Simulation summary

Task: estimate the r2SCAN+rVV10 result for the reaction HI(g) → I(surface) + 1/2 H2(g) on TiN(100) slab, initially bare, with I surface coverage of 8.4 atoms per square nanometre (periodic surface cell, 0.71 nm² in area) (remark: not checked against measurements).
Answer: mean reaction energy (from zero up to this coverage) -1.30 eV